First-principles data

At the PBE0-D3(BJ)/SMD//B3LYP-D4 level, the aqueous cleavage of the Si-N bond of SiF3-NHSiH3 (a cluster model of silicon nitride) by NH2OH (by its O) (plus 3 explicit H2O, etchant conc. 1 M, proceeding associatively) (remark: this method missed its lab check) shows a Gibbs energy of the reactant complex relative to the separated reactants (25 °C) of 24.3 kJ/mol, a Gibbs energy of the first intermediate relative to the separated reactants (adduct, 25 °C) of 19.4 kJ/mol, a Gibbs energy of the second transition state relative to the separated reactants (H transfer, 25 °C) of 24.1 kJ/mol, a Gibbs energy of the second intermediate relative to the separated reactants (adduct, 25 °C) of -15.9 kJ/mol, a Gibbs energy of the third transition state relative to the separated reactants (Si-O forms, 25 °C) of 26.3 kJ/mol and a Gibbs energy of the third intermediate relative to the separated reactants (adduct, 25 °C) of 14.6 kJ/mol.
According to optB88-vdW//rev-vdW-DF2, adsorbed RuCl(CO) on Al-terminated RuAl(100) (remark: the same calculation in rev-vdW-DF2 missed its lab check) has a formation energy (against Ru(s), CH4(g), H2O(g), HCl(g) and H2(g)) of -0.08 eV.